Q: What does HSE06 hybrid DFT give for an Al(Si) center in Mg2SnSiN4 in I-4 (biaxial ε_∥ = -1.5% on (001), doping level 1/4)?
A: The theoretical largest gap near E_F is 2.956 eV, the theoretical HOMO-LUMO gap is 0.000 eV, the total magnetic moment per cell is 1 Bohr magnetons and the maximum spin magnetic moment on a single atom is 0.164 Bohr magnetons.

Q: What does DFT-LDA give for Pb3Sn2STe4 in R3m?
A: The theoretical E_g (direct) is 0.501 eV.

Task: estimate the DFT (PBEsol) result for BeZn3S4 (100) in I-42m (13.1 Å thick film).
Answer: surface energy σ 1.43 J m⁻²

Task: estimate the r2SCAN meta-GGA result for HfTiPd4Al2 (11-20) in P-6m2 (4.2 Å thick film).
Answer: E_vac − E_F 4.54 eV

Task: estimate the r2SCAN meta-GGA result for Ru substituting for Hf in HfWSi in Pnma (1 in 8).
Answer: substitutional energy 2.33 eV

Task: estimate the DFT-LDA result for CsHgBiF6 (11-20) in P312 (9.4 Å thick film) (remark: doubtful: it includes the strain energy of another functional's geometry).
Answer: surface energy σ 0.42 J m⁻²

Task: estimate the HSE12s result for the (311) surface of Pt in Fm-3m (7.1 Å film).
Answer: E_vac − E_F 5.72 eV
Measurements on Pt (fcc, Fm-3m) find a work function of 5.6 eV.

Q: What does DFT-LDA give for Hf2TiO6 (001) in P42/mnm (18.7 Å thick film) (remark: doubtful: it includes the strain energy of another functional's geometry)?
A: The surface energy σ is 2.27 J m⁻².

Task: estimate the r2SCAN meta-GGA result for a two-dimensional structure of CoSbS3 in C2/m (1L nanosheet).
Answer: E_vac − E_VBM 5.21 eV

Q: What does r2SCAN meta-GGA give for FeSb2O6 in P42/mnm?
A: The volume per atom is 11.5 Å^3/atom.

Task: estimate the r2SCAN meta-GGA result for BaRuP (100) in P4/nmm (8.1 Å thick film).
Answer: avg. NN distance r_NN 2.579 Å, separation of the film's two opposite outermost atomic planes 6.743 Å and minimum nearest-neighbour distance 2.286 Å

Task: estimate the PET-MAD-S 1.6 (machine-learned potential) result for Ba6SbAsCl2Br4 in I4/mmm.
Answer: transverse sound velocity v_t of the polycrystalline aggregate 1.905 km s⁻¹ and Θ_D (elastic) 181.5 K

Q: What does r²SCAN+SOC give for a Ta(Zr) center (next to 6 P) in Zr4P3S in R-3m (1 in every 16 substituted) (remark: doubtful: the cells may differ in a second way, such as a distortion that only some of them made, so their differences needn't come from the stated change)?
A: The DOS near E_F (about ±0.4 eV) is 0.409 states/eV per atom.

Task: estimate the HSEsol result for the (010) surface of YIrSi in Pnma (8.4 Å film).
Answer: theoretical band gap 0.00 eV
Experimentally, bulk YIrSi (Pnma) has a band gap of 0 eV (a metal, no gap).

Task: estimate the r2SCAN meta-GGA result for the (10-11) surface of Y4Pd2Ag in R-3m (12.6 Å film).
Answer: theoretical band gap 0.00 eV

Task: estimate the r2SCAN meta-GGA result for Pb6Sn2Se2AsTe5 in Cm (far pair) (remark: doubtful).
Answer: pair interaction energy E_int (negative values indicate attraction) -0.147 eV

Q: What does HSE06 hybrid DFT give for LiMnCl3 in R-3?
A: The magnetic moment is 1.00 Bohr magnetons per atom.

Q: What does HSE06 hybrid DFT give for a Sc(Al) center in chalcopyrite silver aluminum selenide (1 in every 10 substituted)?
A: The a-axis lattice constant is 6.015 Å, the unit cell dimension c is 11.11 Å, the average bond length at the dopant site (4 nearest neighbors) is 2.560 Å and the change in average atomic volume is 1.231 %.

Task: estimate the GAM result for the (101) surface of Ti4TaRu5 in P4/mmm (12.0 Å film) (remark: doubtful).
Answer: DOS near E_F (about ±0.2 eV) 0.634 states/eV per atom

Q: What does PET-OMat-S (machine-learned potential) give for an Ag(Hg) center (next to 2 Se and 2 Te) in Cd2Hg2Se3Te in P1 (1 in every 8 substituted)?
A: The substitutional energy is 0.36 eV.

Q: What does r2SCAN meta-GGA give for an Y(Gd) center (15-fold site) in Gd2Ni12As7 in P-6 (1 in every 4 substituted)?
A: The DOS near E_F (about ±0.4 eV) is 0.563 states/eV per atom, the spin polarization near E_F is -3.50 %, the total magnetic moment per cell is 21.63 Bohr magnetons and the maximum spin magnetic moment on a single atom is 7.110 Bohr magnetons.

Task: estimate the AM05 result for a (110)-oriented film of Nb4Mo (approx. thickness: 10 Å, orientation: {310} (parent cubic basis)).
Answer: E_vac − E_F 3.21 eV

Task: estimate the MACE-MPA-0 (machine-learned potential) result for TiMo6 in Fmmm.
Answer: lowest optical phonon frequency at Γ (imaginary shown as negative) 59.56 cm⁻¹

Task: estimate the HSE06 hybrid DFT result for a S(Ge)^{0} center in GeSH2 in Cm (pure-element reservoirs, 36-atom supercell) (remark: doubtful: it includes the strain energy of another functional's geometry).
Answer: ΔE_f 2.48 eV